Computed values

hexagonal close-packed Li, Ga_Li, 1 in 36 | PBE | unit-cell parameter a: 3.029 Å | c: 4.957 Å | ⟨dNN⟩ (dopant site, 12-fold coordination): 2.927 Å | ΔV/V (per-atom volumes): -2.971 %
monoclinic TiBaO3 (space group Pm) | PBEsol | unit-cell parameter a: 4.026 Å | unit-cell edge length b: 3.961 Å | c: 4.028 Å
tetragonal Ta2TiN3 (space group I4/mmm) | PBEsol | unit-cell parameter a: 3.064 Å | c: 12.97 Å | density ρ: 12.31 g/cm3 | mean nearest-neighbour distance: 2.127 Å | closest atom–atom distance: 2.107 Å
HfGeSi4N8 (space group F-43m) | PBEsol | unit-cell parameter a: 8.068 Å
rhombohedral TiHfC2 (space group R-3m), Nb_Hf, 25% Nb | r2SCAN | unit-cell parameter a: 3.166 Å | c: 15.44 Å | ⟨dNN⟩ (dopant site, 6-fold coordination): 2.244 Å | ΔV/V (per-atom volumes): -1.463 %
orthorhombic Mo2Ti (space group Fmmm) | PBE | unit-cell parameter a: 3.152 Å | unit-cell edge length b: 4.569 Å | c: 13.27 Å | density ρ: 8.337 g/cm3 | mean nearest-neighbour distance: 2.697 Å | closest atom–atom distance: 2.679 Å
trigonal MoWS4 (space group P-3m1), Cr_Mo, 1 in 8 | PBE+D3(BJ) (remark: doubtful) | unit-cell parameter a: 3.145 Å | c: 24.20 Å | ⟨dNN⟩ (dopant site, 6-fold coordination): 2.322 Å | ΔV/V (per-atom volumes): -0.552 %
trigonal InB2N3 (space group P3m1), Ge_In (site 2 of 2), 1 in 8 | PBEsol | unit-cell parameter a: 2.819 Å | c: 14.88 Å | ⟨dNN⟩ (dopant site, 4-fold coordination): 1.989 Å | ΔV/V (per-atom volumes): -1.391 %
Y2PtNiBi2 (space group R3m), Au substituting for Ni, 1 in 4 | PBE | unit-cell parameter a: 4.728 Å | c: 23.16 Å | ⟨dNN⟩ (dopant site, 8-fold coordination): 2.962 Å | ΔV/V (per-atom volumes): 2.626 %
rhombohedral WHf3C4 (space group R-3m) | PBE | unit-cell parameter a: 3.236 Å | c: 31.70 Å
rhombohedral HfTiCN (space group R3m) | PBEsol | unit-cell parameter a: 3.126 Å | c: 15.24 Å | density ρ: 9.746 g/cm3 | mean nearest-neighbour distance: 2.186 Å | closest atom–atom distance: 2.159 Å
monoclinic SnHfS4 (space group P2/m), Nb_Hf, under +1.5% of biaxial strain in the (100) plane ({0001} on the underlying hexagonal axes), 1 in 4 | PBE+D3(BJ) | unit-cell parameter a: 5.694 Å | unit-cell edge length b: 3.679 Å | c: 6.453 Å | ⟨dNN⟩ (dopant site, 6-fold coordination): 2.487 Å | ΔV/V (per-atom volumes): -0.479 %
triclinic Ti2NbHfO8 (space group P1) | PBEsol | unit-cell parameter a: 3.902 Å | unit-cell edge length b: 6.511 Å | c: 6.675 Å
cubic Li2LuMg (space group Fm-3m) | PBE | unit-cell parameter a: 7.048 Å | density ρ: 4.045 g/cm3 | mean nearest-neighbour distance: 3.052 Å | closest atom–atom distance: 3.052 Å
cubic In (space group Fm-3m) | LDA | unit-cell parameter a: 4.616 Å
chalcostibite CuSbS2 (space group Pnma), Zn substituting for Cu, 25% Zn | PBE | unit-cell parameter a: 6.207 Å | unit-cell edge length b: 3.833 Å | c: 14.48 Å | ⟨dNN⟩ (dopant site, 4-fold coordination): 2.367 Å | ΔV/V (per-atom volumes): 1.129 %
ZrTiH2 (space group P-4m2) | PBE | unit-cell parameter a: 3.102 Å | c: 9.597 Å
trigonal Zr2HfN3 (space group P-3m1) | PBEsol | unit-cell parameter a: 3.203 Å | c: 7.867 Å
rhombohedral Zr3C2 (space group R3m), Si_C (site 1 of 2), 12.5% Si | PBE | unit-cell parameter a: 3.412 Å | c: 24.50 Å | ⟨dNN⟩ (dopant site, 6-fold coordination): 2.528 Å | ΔV/V (per-atom volumes): 4.312 %
cubic CdAg2Li (space group Fm-3m) | PBE | unit-cell parameter a: 6.600 Å | density ρ: 7.741 g/cm3 | mean nearest-neighbour distance: 2.858 Å | closest atom–atom distance: 2.858 Å
monoclinic Ga3In3As5Sb (space group Pm) | PBE | unit-cell parameter a: 7.434 Å | unit-cell edge length b: 4.275 Å | c: 10.46 Å
AuPd, (11-20) film, about 7 Å thick ({110} on the underlying cubic axes) | PBEsol | unit-cell parameter a: 4.851 Å | unit-cell edge length b: 4.885 Å | mean nearest-neighbour distance: 2.726 Å | height difference Δz between the highest and lowest atoms: 5.572 Å
BeO (space group P42/mnm) | PBEsol | unit-cell parameter a: 4.614 Å | c: 2.690 Å; vs lab value: a = 4.75, c = 2.74 Å (β, high-temperature phase, prepared at 2100 C, X-ray diffraction)
Ti3MoSe4Te4 (space group P3m1), Bi substituting for Te (site 1 of 4), 25% Bi | rev-vdW-DF2 | unit-cell parameter a: 3.502 Å | c: 27.29 Å | ⟨dNN⟩ (dopant site, 3-fold coordination): 3.061 Å | ΔV/V (per-atom volumes): -0.063 %